{"formula": "TlBi2O6", "sg": "P-31m", "xc": "r²SCAN", "bulk modulus [GPa]": 108}
{"formula": "Ir3Si2", "sg": "P-3m1, #164", "case": "(10-11) slab", "xc": "LDA", "surface energy [J/m²]": 2.53}
{"formula": "Y5CuTe4", "sg": "I4/m, #87", "xc": "HSE06", "calculated band gap [eV]": 0.00}
{"formula": "InAsO3", "sg": "Pnma", "xc": "r²SCAN", "volume [Å³ per atom]": 12.5}
{"formula": "NaNi6Ge4", "sg": "R-3m", "xc": "r²SCAN", "shear modulus [GPa]": 65, "Young's modulus [GPa]": 171}
{"formula": "Ti5Si2Sb", "sg": "I4/mcm, #140", "case": "Cl in an interstitial position (Cl_i)", "xc": "r²SCAN", "binding energy of one added Cl atom [eV]": 0.67, "volume that one added Cl atom takes up [Å³]": 17.0, "change of the cell's net moment with one Cl atom added [μB]": 0.00}
{"formula": "Fe13Co3", "sg": "P4/mmm, #123", "case": "(110) slab", "xc": "r²SCAN", "adsorption energy of H by r2SCAN [eV]": -0.78, "adsorption energy of S by r2SCAN [eV]": -2.67, "adsorption energy of H less that of S by r2SCAN [eV]": 1.90}
{"formula": "CuAl2-type FeGe2", "xc": "r²SCAN", "net moment [μB per atom]": 0.00}